Simulation summary

We ran PBE+D3(BJ) on TaMoS2Se2 (space group P3m1) (at 1.5 GPa) and found that its volume strain εV is -2.709 %.
When Zr3Cu (space group No. 221) is calculated with DFT (PBEsol), the cell volume per atom is 19.2 A^3/atom.
We ran WC on α-quartz SiO2 (space group P3221) (remark: doubtful: it includes the strain energy of another functional's geometry) and found that its relative energy vs. the P6222 polymorph is -22.77 meV per atom.
When Ba4BiSb (space group No. 107) is calculated with DFT (PBEsol), the DOS near EF (about ±0.2 eV) is 0.688 states/eV per atom.
We ran SevenNet-l3i5 (machine-learned potential) on Ba2RuSnO6 (space group P4/mmm) and found that its bulk modulus B0 is 152 GPa.
We ran optB86b-vdW on Pt2Se3Te (space group No. 156) and found that its DOS near EF (about ±0.2 eV) is 0.523 states/eV per atom.
We ran DFT (PBEsol) on CoFe (space group No. 166) (remark: doubtful) and found that its DOS near EF (about ±0.2 eV) is 1.259 states/eV per atom and its spin polarization around the Fermi energy is -35.14 %.
We ran DFT-LDA on NbMnSi (space group P-62m) (remark: doubtful: a missing or small moment may come from starting with too little spin, or none) and found that its magnetic moment per atom is 0.00 Bohr magnetons per atom.